DFT results

compound & theory & log10 of the free hole concentration p in cm⁻³ & dopant chemical potential relative to saturation [eV] \\
\hline
MoS2, doped with 10^20.32 cm⁻³ Nb, grown at 1100 °C with anion share 0.85 & VASP (PBEsol) & 20.32 & -0.482 \\